Computed values

- C-type yttrium(III) oxide, nearest-neighbor Hf(Y)–H(i) pair, charge -1, spin 1/2, on the Y site with 6 O at a mean 2.28 Å, about C1 symmetry: DFT-HSE06 net spin on all the H atoms 0.00 electrons, net spin on all the Hf atoms 0.00 electrons, net spin on all the O atoms 0.38 electrons, net spin on all the Y atoms 0.61 electrons
- TaSi2 (tantalum disilicide) (P6_222), B trapped at a vacancy of Si: PBEsol on rescaled r²SCAN geometries (remark: not checked against measurements) log10 of the vacancies per host atom needed to trap half of the B (100 °C) -33.3, log10 of the vacancies per host atom needed to trap half of the B (400 °C) -19.0, log10 of the vacancies per host atom needed to trap half of the B (800 °C) -12.5